Simulation summary

Formula & System & Functional & Remark & C_Q(⁷¹Ga) [MHz] & Asymmetry parameter of the nuclear quadrupole interaction \\
\hline
amorphous In-Ga-Zn-O (In:Ga:Zn = 1:3:6) & Ga atom (neighbours O at 1.83, 1.83 and 1.86 Å; H at 1.63 Å; nearest metal Zn at 3.02 Å; 1.63 Å from the defect) at an O vacancy holding one H (charge +1; as H on metal; the missing O was bonded to 1 Ga and 2 Zn; nearest metals Ga at 1.8 Å, Zn at 1.9 Å, Zn at 2.3 Å, Zn at 2.6 Å and Ga at 3.3 Å) & LAK on r2SCAN geometries & such values missed their lab check; a learned potential made the glass & -7.7 & 0.40 \\